formula, symmetry, theory, result
V9Ti2O12, C2, r2SCAN+U, G 85 GPa; E-modulus 217 GPa
BeOsSi, Pnma, r2SCAN, E_form -0.5 eV atom⁻¹
In5Mn2Hf4, P2/m, r2SCAN, largest atomic magnetic moment 2.83 Bohr magnetons; net magnetization 0.23 T; magnitude of the spin polarisation of the Fermi-level density of states 16 %; energy of the lowest non-ferromagnetic order relative to the ferromagnetic state 5 meV per magnetic atom
ScS2, Pnma, r2SCAN+rVV10, volume 22 Å³ per atom